Calculated properties

With DFT-PBEsol, we obtain for As2Mg2Sr [I4/mmm, tetragonal] a bulk modulus B of 45 GPa. With DFT (r2SCAN), we obtain for GaIn3SSe2Te [Pm, monoclinic] a mh* (harmonic average over directions) of 1.069 m0, a max. Γ phonon freq. (computed cell) of 322.7 cm^-1 and a mixing energy relative to In3GaTeS3 and In3GaTeSe3 in the Pm structure of -0.772 meV/atom. With GFN1-xTB (tight binding), we obtain for PbSi3CGe3 [Pmm2] (+3.6% biaxial strain in the (100) plane) (remark: without LO-TO splitting) a highest optical phonon frequency at Γ of 689 cm^-1. Calculations on K2PbSTe [P2_1/m, monoclinic] (+3.6% shear strain between [100] and [010]) with HISS+SOC yield a calculated band gap Eg of 1.6 eV. Calculations on Pd2Sc2Zn [C2/m, monoclinic] with HISS yield a N(E) within ~0.4 eV of EF of 0.472 states/eV per atom. Calculations on NiAs-type ScTe (+2% uniaxial strain along [1-100]) with DFT-PBEsol yield a cell volume per atom of 25 Å³ per atom. Calculations on MgMoN2 [P6_3/mmc, hexagonal] (+1.6% biaxial strain in the (11-20) plane) with DFT-PBEsol yield a lowest optical phonon frequency at Γ (imaginary shown as negative) of 112.7 cm^-1, a direction-averaged lattice contribution to the thermal conductivity at 300 K of 45.44 W m⁻¹ K⁻¹, a phonon thermal conductivity κph in the plane normal to c at 300 K of 56.60 W m⁻¹ K⁻¹, a c-axis phonon thermal conductivity κph at T = 300 K of 23.11 W m⁻¹ K⁻¹ and a direction-averaged lattice contribution to the thermal conductivity at 300 K with every element isotopically pure of 53.71 W m⁻¹ K⁻¹. With PET-MAD-S 1.6 (machine-learned potential), we obtain for CdInLa2 [P4/mmm, tetragonal] (remark: without LO-TO splitting) a highest optical phonon frequency at Γ of 107 cm^-1.